{"formula": "the aqueous reaction SiF3(Si(GeH3)(SiH3)2) + H2O → SiF3(OH) + SiH(GeH3)(SiH3)2", "case": "undissociated molecules at 1 mol/L in pure water, no explicit solvent", "xc": "PBE0-D3(BJ)/SMD//B3LYP-D4", "remark": "checked against only a few measurements", "Gibbs energy of reaction at 25 °C [kJ/mol]": -87.2}
{"formula": "amorphous InGaZnO4 with 6.9 OH/nm²", "case": "band of the antisymmetric Sn-C stretch of CH3 bonded to Sn (one mode per cell) at the reacting site after the step O-SnMe3* + H2O → O-SnMe2(OH)* + CH4 (earlier: SnMe4 binds at O-H and loses Me as CH4), A_cell = 1.2 nm²", "xc": "r²SCAN+rVV10", "remark": "such values missed their lab check in r2SCAN+rVV10; one small patch, and a learned potential made the glass; the product may have lower forms", "harmonic wavenumber [cm-1]": 551, "harmonic wavenumber with D in place of H [cm-1]": 506}